{"compound": "Na2ScCrF8", "space_group": "Cmmm, No. 65", "method": "HSE", "calculated band gap Eg [eV]": 5.4}
{"compound": "Na4Tl3AgO8", "space_group": "C2/m, No. 12", "method": "HSE", "calculated band gap Eg [eV]": 2.1}
{"compound": "K2CuZnF6", "space_group": "P4/mmm, No. 123", "method": "HSE", "calculated band gap Eg [eV]": 2.4}
{"compound": "CoNi2Zn", "space_group": "Cmmm, No. 65", "method": "r²SCAN", "calculated band gap Eg [eV]": 0.0}